Computed values

When the (011) surface plane of La4PtAu3 (#25) (outermost layer Au, subsurface Au and La and, on the other side, outermost layer La, subsurface La and Pt) is calculated with r2SCAN meta-GGA, the mean surface energy is 1.12 J/m² and the mean tensile surface stress averaged over directions is 0.4 N/m.
We ran r2SCAN meta-GGA on the (110) surface plane of Y2Rh3Ge5 (#72) (outermost layer RhGe, subsurface 2 Ge and, on the other side, outermost layer Y, subsurface Rh) and found that its mean surface energy is 1.45 J/m² and its mean tensile surface stress averaged over directions is 2.2 N/m.
When the (011) surface plane of Cs5Cd2Tl11 (#38) (outermost layer half a plane of Cs, subsurface Cs and Tl) is calculated with r2SCAN meta-GGA, the mean surface energy is 0.21 J/m² and the mean tensile surface stress averaged over directions is 0.2 N/m.
We ran r²SCAN+rVV10 on the (001) surface plane of AgCuZnSiTe4 (#82) (outermost layer Ag (out of AgCu), subsurface 2 Te and, on the other side, outermost layer Cu (out of AgCu), subsurface 2 Te) and found that its mean surface energy is 0.46 J/m² and its mean tensile surface stress averaged over directions is 0.1 N/m.